Simulation summary

Crystal & Space group & Case & Theory & Remark & Result \\
\hline
CH2C(CH)CH2(ads) on nitrogen-terminated ε-TaN(10-11) & - & - & rev-vdW-DF2 & this method missed its lab check & formation energy (reference species: CH4(g), H2(g)) 2.54 eV \\
interstitial-site C at the 70° asymmetric boundary joining (10 -6 -4 1) and (8 -6 -2 -9) grain surfaces in Ru (hcp) & - & site ranked 59 of 94 from the most stable by a learned potential, 0.99 solute atoms per nm² & r2SCAN & - & minimum C-Ru distance 1.90 Å; Bader partial charge on the C solute -0.68 e; Voronoi volume of the C solute 10.4 Å^3 \\
the reaction SiIN(CH3)2* → N(CH3)2* + SiI* on Si-terminated Mo3Si(110) & - & - & harmonic transition-state theory on optB88-vdW//rev-vdW-DF2 & the same calculation in rev-vdW-DF2 missed its lab check on barriers & log10 of the forward rate coefficient in s⁻¹ at 200 °C 6.2; log10 of the forward rate coefficient in s⁻¹ at 300 °C 7.6; log10 of the forward rate coefficient in s⁻¹ at 400 °C 8.5; log10 of the reverse reaction rate per site in s⁻¹ at unit coverages and 300 °C 9.8 \\
the gas-phase reaction GeMe3Br → GeMe3 + Br & - & - & CCSD(T)//PBE0-D3(BJ) & - & ΔH_diss(298 K) of the bond 378.1 kJ/mol \\
aqueous cleavage of the Si-O bond of Si(CH3)(OH)2-OSiH3 (a cluster model of a low-k organosilicate) by HO2⁻ (keeping its O-O bond) & - & 3 further explicit waters, etchant at 1 mol/L, associative path & r²SCAN-D4/SMD//B3LYP-D4 & this method missed its lab check; the change with temperature is unreliable & log10 of the reaction rate per bond in 1/s from the Eyring equation at 80 °C with 1 M etchant 3.5 \\
GaAuZr & P-6m2 & r2SCAN structure & LAK + Boltzmann transport with a constant mean free path & the same calculation in r2SCAN missed its lab check; the mean Hall coefficient's sign depends on the scattering that is assumed & 295 K ordinary Hall coeff. (low field, B along a, − for electrons, + for holes) -20.6 ×10⁻¹⁰ m³/C; ordinary part of the weak-field Hall coefficient at 295 K for H//c (RH < 0 if electron-like) 24.6 ×10⁻¹⁰ m³/C; ordinary Hall effect (OHE) coefficient averaged over orientations at 295 K (weak field, negative for electrons) -5.50 ×10⁻¹⁰ m³/C \\
β-Si3N4(0001) with 6.0 NH2/nm² and 6.0 NH/nm² & - & band of the rock of CH3 bonded to Si (mixed with the antisymmetric Si-C stretch of CH3 bonded to Si; the 4th highest in wavenumber of 4 such; one mode per cell) at the reacting site after the step N-H* + SiMe3(NMe2) → N-SiMe2(NMe2)* + CH4, 1.5 nm² cell & r²SCAN+rVV10 & not checked against measurements; the product may have lower forms & integrated IR absorption intensity per cell, polarised along the surface normal 0.1 km/mol \\
gas-phase reaction BH2(tBu) → BH2 + tBu & - & - & a collision-limit estimate on CCSD(T)//PBE0-D3(BJ) & not checked against measurements & log10 of the upper-bound first-order rate constant (s⁻¹) in the high-pressure limit at 200 °C -25.1; log10 of the upper-bound first-order rate constant (s⁻¹) in the high-pressure limit at 300 °C -17.4; log10 of the upper-bound first-order rate constant (s⁻¹) in the high-pressure limit at 400 °C -12.0 \\
monoclinic HfO2 & - & Mo-for-Hf substitution, charge -1, spin 3/2, about C1 symmetry, nucleus: O with 2 Hf at 2.00 to 2.11 Å and 1 Mo at 2.02 Å, 2.02 Å from the atom with the most spin & r²SCAN on HSE06 geometries & in a test radical the isotropic part was over 25% off the all-electron value & ¹⁷O isotropic hyperfine coupling constant -1.95 MHz; anisotropic ¹⁷O hyperfine coupling constant b (A∥ = a + 2b) 1.72 MHz \\
amorphous InGaZnO4 (bare surface) & - & etch step Cl2(g) → Cl (on 1 O) + Cl (on 1 Zn) (Cl2 breaking its Cl-Cl bond), 1.16 nm² cell & HSE06-D3(BJ)//r²SCAN+rVV10 & not checked against measurements; one patch of a glass that a learned potential made & energy of adsorption before reaction (negative = favourable) -0.62 eV; ΔE (separated reactants → product) -1.09 eV \\
beta-Ga2O3 & - & Pd-for-Ga substitution, in its lowest form at each charge & HSE06 & the supercell may bias an open shell's anisotropy; not checked against measurements & formation energy sensitivity to equibiaxial tensile strain in the (001) plane for the defect with charge 0, ∂E_form/∂ε -73 meV/%; strain derivative of the defect formation energy under uniaxial tension along [100], charge state 0 7 meV/% \\
AlAs & F-43m & intrinsic stacking fault on (111), under 2% compressive biaxial strain in the plane & LDA on r²SCAN geometries & - & electron potential-energy step across the fault, towards the cation face 0.031 eV \\